DFT results

formula & symmetry & case & functional & remark & binding energy (positive if they attract) (N_O(+5) + Ti_Hf(0) → N_O–Ti_Hf(+5)) [eV] \\
\hline
monoclinic hafnium dioxide & P2$_1$/c & titanium atom occupying a hafnium lattice site neighboring a nitrogen atom occupying an oxygen lattice site (TiHf–NO) & PBE0 & the host may rearrange around N_O–Ti_Hf(+5); N_O(+5) may not be converged & 1.03 \\